crystal, symmetry, functional, bulk modulus [GPa]
HfNb8WC8H2, Cm, r2SCAN, 266
LaPd2, Fd-3m, r2SCAN, 114
Cd3(BO3)N, R3m, r2SCAN, 116
K7La5H2O10, R-3m, r2SCAN, 58
Ba8Ga3, P-1, PBEsol, 16
Zr4Mn3Fe3Co2, P-6m2, r2SCAN, 117
VRe5N3, P63mc, r2SCAN, 405
Zr3Be5Si, P-6m2, r2SCAN, 131
Al3MoO6, R32, r²SCAN+U, 238
SrMgCl4, I41/a, r²SCAN+rVV10, 38
Ho2Te4O11, C2/c, r2SCAN, 64
Lu2(CN2)3, P6322, r2SCAN, 86
ZnGeI4, Cmcm, r2SCAN, 19
Zn2V3O8, R-3m, r²SCAN+U, 162
Mn4FeGe3, P-31m, r2SCAN, 108
Pt8Pb, R-3m, r2SCAN, 224